compound, space group, method, V/N [Å3/atom]
tetragonal ordered Cd0.5Zn0.5Te, P-4m2, Stillinger-Weber (force field), 31.1